Computed values

When HfTaC2 [P4/mmm] is calculated with DFT-PBE, the near-Fermi-level density of states (DOS, window half-width ≈ 0.2 eV) is 0.271 states/eV per atom and the average vF is 7.981 10⁵ m/s.
We ran MS2 on trigonal InAl2BP4 [P3m1, #156] (uniaxially strained by +1.5% along [0001], zero transverse strain) and found that its theoretical band gap is 0.67 eV.
When a nanosheet of VPO3 is calculated with DFT-PBEsol (remark: doubtful), the theoretical band gap is 0.16 eV.
When rhombohedral YScAl2P4 [R-3m, #166] is calculated with DFT-PBE (remark: doubtful: it includes the strain energy of another functional's geometry), the E_form is -0.92 eV atom⁻¹.
When cubic RuCoAl2 [Fm-3m, #225] is calculated with DFT-PBEsol, the average vF is 4.640 10⁵ m/s, the arithmetic mean of the Voigt and Reuss shear moduli is 118.6 GPa, the Young's modulus (Voigt–Reuss–Hill average) is 298.4 GPa, the elastic constant C11 is 340.9 GPa, the elastic constant C12 is 138.3 GPa and the elastic constant C44 is 131.7 GPa.
We ran DFT-PBEsol on Na3GaF6 [Fm-3m] (on the lattice of Na3InF6) and found that its electron effective mass m* is 0.56 m0.
We ran PET-OMAD-S (machine-learned potential) on monoclinic Ag2LaPS4 [C2/m, #12] and found that its E_form is -0.61 eV atom⁻¹.
We ran DFT (LDA) on trigonal Ge2Bi2Te5 (under biaxial strain of -1.5% in the (0001) plane) and found that its theoretical lowest direct bandgap is 0.389 eV.
We ran DFT-PBEsol on orthorhombic TiMoS5 [Pmn21, #31] (2 GPa) and found that its near-Fermi-level density of states (DOS, window half-width ≈ 0.4 eV) is 0.577 states/eV per atom.
We ran WC on rhombohedral ordered Ta0.5Nb0.5Si [R-3m, #166] (8 GPa) and found that its near-Fermi-level density of states (DOS, window half-width ≈ 0.2 eV) is 0.620 states/eV per atom and its average vF is 5.139 10⁵ m/s.
We ran DFT-PBE on cubic C [Fd-3m, #227] (strained +3.6% in shear between [110] and [001]) and found that its theoretical lowest direct bandgap is 5.032 eV. In experiments on unstrained C (diamond, Fd-3m), the smallest direct gap is 7.3 eV.
We ran MACE-MPA-0 (machine-learned potential) on Cu2InGaO4 [P-3m1] and found that its arithmetic mean of the Voigt and Reuss shear moduli is 43.81 GPa, its Young's modulus (Voigt–Reuss–Hill average) is 118.1 GPa, its elastic constant C11 is 176.9 GPa, its elastic constant C12 is 83.61 GPa, its elastic constant C13 is 87.24 GPa and its elastic constant C33 is 336.9 GPa.